Simulation summary

PBEsol gives the (010) surface of Ga2Ti2O7 in P21/c (9.8 Å film) a surface energy of 1.0 J/m².

LDA+U gives 6R-tantalum(IV) selenide a density of states within about 0.4 eV of the Fermi level of 0.581 states/eV per atom.

r2SCAN predicts that Ti-site vanadium in orthorhombic CoTiAs in Pnma (site fraction 1/8) has a density of states within about 0.4 eV of the Fermi level of 0.527 states/eV per atom, a spin polarisation near the Fermi level of 7.89 %, a net spin moment of the cell of 0.773 μB and a largest spin moment on one atom of 1.543 μB.

optB88-vdW predicts that Ca-site Ti (4-fold site) in triclinic Pd$_2$Ca$_5$ in P$\bar{1}$ (site fraction 1/20) (remark: doubtful: it includes the strain energy of another functional's geometry) has a substitution energy of 1.4 eV.

r2SCAN gives a (110)-oriented tetragonal Al$_5$Cu$_3$NiCo surface in P4mm (8.2 Å slab) a mean distance to the nearest neighbour of 2.479 Å, a distance between the film's outermost nuclei of 6.382 Å and a shortest distance between two atoms of 2.375 Å.

r2SCAN predicts that orthorhombic TiRb$_2$F$_5$ in Immm has a lattice constant a of 4.110 Å, a lattice constant b of 6.219 Å, a lattice constant c of 11.71 Å, a density of 3.482 g/cm³, a mean distance to the nearest neighbour of 2.170 Å and a shortest distance between two atoms of 1.955 Å.

LDA predicts that the (110) surface of Cs2AgGaCl6 in Fm-3m (14.3 Å film) has an ionization potential of 6.7 eV.

HSE06 gives Ca2Au6Sb in P-3m1 (remark: doubtful: it includes the strain energy of another functional's geometry) a formation energy of -0.5 eV per atom.

PBEsol+D3 predicts that rhombohedral ordered In$_{0.5}$GaAl$_{0.5}$O$_3$ in R$\bar{3}$ has a hole mass (harmonic mean over directions) of 1.890 m_e.

HSE12s gives a (110)-oriented orthorhombic CrMo$_4$W$_4$ surface in Fmmm (8.0 Å slab) a density of states within about 0.2 eV of the Fermi level of 0.716 states/eV per atom.

SevenNet-l3i5 (machine-learned potential) gives Hg-site Ca in zinc-blende mercury(II) selenide (site fraction 1/16) a substitution energy of -2.9 eV.

HISS predicts that ScAlSe2Te in No. 44 has a theoretical band gap of 1.7 eV.